Computed values

## AlN(0001), with three F for every four top Al atoms, Zr atom (bonded to 4 Cl, and to 2 F of the surface) of intact adsorbed ZrCl4, coverage 1.00 per nm²
r2SCAN+rVV10 results
remark: the slab has an unscreened polarization field; a bond of the surface opens
d_min(Zr–Cl): 2.30 Å
largest bond length d(Zr–Cl): 2.66 Å
closest Zr–F contact distance to the surface: 2.13 Å
maximum Zr–F bond distance to the substrate: 2.14 Å
vertical offset Δz from the highest non-H atom of the pre-adsorption surface: 1.4 Å